First-principles data

* Al3Ga5TeSe7 (P3m1): r2SCAN+D3(BJ) harmonic mean of the directional hole effective masses 0.279 m0
* Al2NaS3I (Cm), fixed AgAl2S3I cell: r2SCAN (remark: doubtful) harmonic mean of the directional hole effective masses 0.789 m0
* Ag2ScNaCl6 (R3), P = 6 GPa: r2SCAN+rVV10 (remark: doubtful) harmonic mean of the directional hole effective masses 4.498 m0
* Al3CuAs2S2 (P-4m2): PBEsol harmonic mean of the directional hole effective masses 0.435 m0, shear modulus (VRH average) 36.17 GPa, isotropic Young's modulus in the Voigt–Reuss–Hill (VRH) scheme 94.30 GPa, C11 143.9 GPa, C12 36.67 GPa
* Zn5MgS4Se2 (P3m1), P = 2 GPa: PBEsol harmonic mean of the directional hole effective masses 0.395 m0
* Ca2Al2S5 (P-3m1), on the lattice of Ca2Al2Se5: HLE16 harmonic mean of the directional hole effective masses 1.230 m0
* y-yttrium disilicate: PBEsol harmonic mean of the directional hole effective masses 4.237 m0
* NbAlMg2O6 (Fm-3m): BEEF-vdW (remark: doubtful) harmonic mean of the directional hole effective masses 1.486 m0